formula & method & remark & result \\
\hline
amorphous Hf$_{0.7}$Nb$_{0.3}$O$_{2.15}$/GaN insulator-semiconductor interface & r2SCAN meta-GGA & a learned potential made the glass & insulator density 6.939 g/cm³; insulator's optical permittivity 4.020 \\
amorphous Hf$_{0.7}$Ga$_{0.3}$O$_{1.85}$/GaN insulator-semiconductor interface & r2SCAN meta-GGA & a learned potential made the glass & insulator density 7.637 g/cm³; insulator's optical permittivity 3.803 \\
TiSi on a Si(111) substrate, with F segregated at the interface & r2SCAN meta-GGA & - & interface energy 0.45 J/m² \\
rhombohedral Ga$_2$O$_3$(0001)/cubic GeTe(111) interface & r2SCAN+rVV10 & - & work of separation 0.82 J/m²; shortest distance across 1.92 Å; interface dipole -0.84 eV \\
W$_3$Ir/amorphous HfO$_2$ interface & r2SCAN meta-GGA & a learned potential made the glass & work function of the parted electrode 4.417 eV; unrelaxed work of separation 3.128 J/m² \\
ScAlN$_2$(010) [wurtzite (10-10)]/BaO$_2$(001) interface & r2SCAN+rVV10 & - & work of separation 1.29 J/m²; shortest distance across 1.51 Å; interface dipole 0.18 eV \\
Rh$_2$P on a 4H-SiC(0001) substrate & r2SCAN meta-GGA & - & interface energy 1.38 J/m² \\
4H SiC(11$\bar{2}$0)/BiO$_2$(100) interface & r2SCAN+rVV10 & - & work of separation 2.41 J/m²; shortest distance across 1.62 Å; interface dipole 0.64 eV \\